Computed values

1. AlN, layered hexagonal, buckling suppressed by constraint, cation-site dopants Ca (16.7%) and Si (16.7%), Al₃₂Ca₈Si₈N₄₈ SQS supercell, one configuration, coherent with wurtzite (0001) at -1% biaxial strain: r2SCAN+rVV10 (remark: not checked against measurements) energy relative to the wurtzite film 536.4 meV per formula unit
2. AlN, layered hexagonal, buckling suppressed by constraint, cation-site dopants Mg (16.7%) and Si (16.7%), Al₃₂Mg₈Si₈N₄₈ SQS supercell, one configuration, coherent with wurtzite (0001) at 0% biaxial strain: r2SCAN meta-GGA (remark: not checked against measurements) energy relative to the wurtzite film 438.9 meV per formula unit
3. layered hexagonal ZnO doped with 25 cat% Ca, held flat, Zn₃₆Ca₁₂O₄₈ SQS supercell, one configuration, coherent with wurtzite (0001) at +1% biaxial strain: r2SCAN+rVV10 (remark: not checked against measurements) energy relative to the wurtzite film 121.8 meV per formula unit
4. layered hexagonal (held flat) Al0.75Sc0.25N with Hf on 6.25% of the cation sites and compensating vacancies on 2.08% of the cation sites, clamped to the wurtzite phase's (0001) plane at +1% biaxial strain, one quasi-random Al32Sc12Hf3N48 cell: r2SCAN meta-GGA (remark: not checked against measurements) energy relative to the wurtzite film 154.1 meV per formula unit